{"compound": "KInSiSe2S", "space_group": "C2/m", "method": "r2SCAN+rVV10", "splitting of the top two valence bands [eV]": 0.16}
{"compound": "hexagonal YHSe", "space_group": "No. 187", "method": "DFT (r2SCAN)", "splitting of the top two valence bands [eV]": 0.95}